Calculated properties

We ran SevenNet-l3i5 (machine-learned potential) on La2RuAlO6 (space group P4/mmm) and found that its lowest Γ-point phonon frequency excluding acoustic modes (imaginary reported as negative) is -179.4 cm-1. We ran PET-OMat-S (machine-learned potential) on Sc7InN8 (space group P2/m) (at 12 GPa) and found that its average volume per atom is 11.1 Å3/atom. We ran DFT (PBEsol) on Cd5Sn (space group R32) (+1% biaxial strain in the (0001) plane) and found that its strain along the (0001) plane normal is -0.844 %. We ran rigid-ion Morse (force field) on SiGe3O8 (space group Immm) (+1.5% biaxial strain in the (001) plane) and found that its average volume per atom is 9.3 Å3/atom.